Calculated properties

When Cu2MgY2 (#127) (r2SCAN structure) is calculated with r2SCAN + spin-orbit coupling + Boltzmann transport with a constant mean free path (remark: not checked against measurements), the transverse orbital magnetoresistance Δρ/ρ (averaged over three axes, with field times mean free path at 100 T nm) is 3.2 %, the transverse orbital magnetoresistance Δρ/ρ (averaged over three axes, with field times mean free path at 1000 T nm) is 59 %, the longitudinal orbital magnetoresistance Δρ/ρ (averaged over three axes, with field times mean free path at 100 T nm) is 1.1 % and the longitudinal orbital magnetoresistance Δρ/ρ (averaged over three axes, with field times mean free path at 1000 T nm) is 14 %.
When the [010]-oriented step edge on the (100) face of aluminium (Al) (#225) (unreconstructed, one layer high, from the vicinal (301) surface with terraces 6.0 Å wide, for the Al atom with 9 neighbours within 3.41 Å) is calculated with GGA-PBEsol, the outward displacement from the bulk site (normal to the vicinal surface) is 0.10 Å and the mean change in its bond lengths from the bulk is 0.9 %.
We ran rev-vdW-DF2//r2SCAN+rVV10 on the removal of one surface atom as HfBr4(g) on initially bare monoclinic HfO2(-111), after adsorbing 6.9 HBr per nm² (1.31 nm² cell) (remark: not checked against measurements; a rebuilt layer, which a real surface needn't reach; an upper bound) and found that its removal energy (at the easiest site found, with any ligands taken from the surface) is 3.34 eV.
We ran r2SCAN+rVV10 on a single Cu atom on free-standing graphene with a V_C monovacancy, 4% biaxial tensile strain (remark: this method missed its lab check) and found that its binding energy (at its deepest site, against the free atom, positive if bound) is 5.09 eV, its energy relative to the free atom (at the transition state for passing through) is -4.56 eV, its energy relative to bulk Cu (at its deepest site) is -0.95 eV, its energy relative to bulk Cu (at the transition state for passing through) is -0.42 eV, its energy relative to an adatom on the pristine sheet (at its deepest site) is -4.31 eV and its energy relative to an adatom on the pristine sheet (at the transition state for passing through) is -3.78 eV.
When an O atom (bonded to 1 In and 2 Ga; 3.41 Å from the defect) at an O vacancy holding two H (charge 0; as two H on metals; the missing O was bonded to 1 In and 2 Ga; nearest metals Ga at 1.9 Å, Ga at 2.0 Å, In at 2.3 Å, In at 3.2 Å and Ga at 3.2 Å) in amorphous In-Ga mixed oxide with a molar In-to-Ga ratio of 3:1 is calculated with LAK on r2SCAN geometries (remark: such values missed their lab check; a learned potential made the glass), the quadrupole coupling C_Q of ¹⁷O is 5.76 MHz.
When thermal ALD of Ni2Si on Ni-terminated δ-Ni2Si(100) (axes b < a < c) from NiCl2, then SiHCl3, then H2 (doses: 10 Pa for 2 s then 100 Pa for 10 s then 100 Pa for 10 s, with 5 s purges) is calculated with a mean-field microkinetic model on r2SCAN+rVV10//rev-vdW-DF2 (worse than guessing on published processes) (remark: this model missed its lab check; growth from the precursor alone may be false; saturation is unsure, as dense layers rebuild the surface; self-limited growth; the amount may depend on the film's assumed reach), the net Ni growth per cycle (200 °C) is 13 atoms/nm² and the net Si growth per cycle (200 °C) is 8.0 atoms/nm².
We ran r2SCAN+rVV10 on Be-doped monoclinic ZrO2 (P21/c) with Be on 3.12% of cation sites and charge-compensating vacancies on 1.56% of O sites (clamped to the polar phase's (111) plane at 0% biaxial strain, in its own lowest orientation, one quasi-random Zr31BeO63 cell) (remark: not checked against measurements; the monoclinic phase is strongly distorted) and found that its shortest edge of the pseudocubic cell is 5.109 Å, its middle edge of the pseudocubic cell is 5.178 Å and its longest edge of the pseudocubic cell is 5.367 Å.
When the N_O-Ga_Si associate in α-quartz silicon(IV) oxide (#154) (charge +1, spin 1/2, about C1 symmetry, nucleus: O with 2 Si at 1.59 to 1.63 Å, 2.72 Å from the atom with the most spin) is calculated with r2SCAN on HSE06 geometries, the quadrupole coupling eQVzz/h of ¹⁷O is -5.07 MHz and the net spin on the atom (in its Voronoi cell) is 0.025 electrons.
We ran HSE06-D3(BJ)//r2SCAN+rVV10 on the reaction C6H6N* + H2 → aniline + H* at a full inhibitor layer of aniline (bound by aniline + OH* → C6H6N* + H2O; 4.2 per nm²) on Cu2O(100) with 5.6 bridging OH per 100 Å² (model for the native oxide on copper) (1.43 nm² cell) (remark: r2SCAN+rVV10 missed its lab check on layers' densities and losses) and found that its reaction energy (from the separated reactants to the adsorbed products) is 0.40 eV, its reaction energy (from the separated reactants to the separated products) is 0.71 eV and its desorption energy of the gaseous product is 0.31 eV.
We ran harmonic transition-state theory on optB88-vdW//rev-vdW-DF2 on the dissociation of adsorbed Ru(CH2CHCHCH2) into adsorbed Ru(CH2CHCCH2) and H on Ru(10-15) (remark: the same calculation in rev-vdW-DF2 missed its lab check on barriers) and found that its log10 of the forward rate constant in s⁻¹ (200 °C) is 3.5, its log10 of the forward rate constant in s⁻¹ (300 °C) is 5.1, its log10 of the forward rate constant in s⁻¹ (400 °C) is 6.3 and its log10 of the backward rate constant in s⁻¹ (300 °C, per site at unit coverages) is 5.9.
We ran r2SCAN+rVV10 on the reaction Si-O + HF → Si-F + H-O of one molecule with one Si-O bond in F-doped silicon oxide (SiOF) with 7 at.% F (amorphous Si36F8O68 model) (at one 1.63 Å bond picked for a low transition state, with the attacked Si bonded to 4 O, and the leaving O to 2 Si at an angle of 132° to the bond, in the product) (remark: the glass is a bond-switching model) and found that its distance from the attacked Si to the leaving O is 3.16 Å, its distance from the attacked Si to the molecule's F is 1.59 Å, its distance from the molecule's F to the transferred H is 2.06 Å and its distance from the leaving O to the transferred H is 0.96 Å.
When the etch step (*N)2SnF2 + HF(g) → (*N)SnF3···*NH (HF adding across the Sn-N back bond; once the site has reacted with 1 HF; Sn in place of the reacting Si atom; the site also has a dative bond to *NH2) on β-Si3N4(0001) slab capped with 6.0 NH2/nm² and 6.0 NH/nm² (1.50 nm² cell) is calculated with r2SCAN+rVV10, the Sn-F distance at the transition state (a bond that the reaction forms) is 2.56 Å, the N-H distance at the transition state (a bond that the reaction forms) is 1.31 Å, the F-H distance at the transition state (a bond that the reaction breaks) is 1.13 Å and the lower bound on the transition state's imaginary frequency is 272 cm-1.